rVV10 predicts that the (010) surface of Y2Sc3AlN6 in C2/m (4.9 Å film) has a WF of 3.21 eV.